DFT results

At the r²SCAN+rVV10 with HSE06 band edges level, the I4/mmm BaO2 (001)/Fddd Sc2S3 (001) heterojunction shows a valence band discontinuity ΔE_v (positive if higher in BaO2) of -1.29 eV and a conduction band discontinuity ΔE_c (positive if higher in BaO2) of 0.631 eV.
At the r²SCAN+rVV10 with HSE06 band edges level, Fm-3m TiC(100) on R-3m La2GeI2(0001) (remark: this method failed a lab check: a barrier's change between two metals on one substrate) shows a Schottky barrier Φ_n of 0.116 eV and a Schottky barrier Φ_p of 0.520 eV.
According to DFT (r2SCAN), Be3Pt in contact with a-HfO2 (remark: a learned potential made the glass; this method failed a lab check: effective work function on HfO₂) has an EWF of 3.69 eV.
At the r²SCAN+rVV10 with HSE06 band edges level, R-3m Sr3V2O8(01-12) on P63mc InN(10-10) shows a valence band discontinuity ΔE_v (positive if higher in Sr3V2O8) of -2.78 eV and a conduction band discontinuity ΔE_c (positive if higher in Sr3V2O8) of 1.77 eV.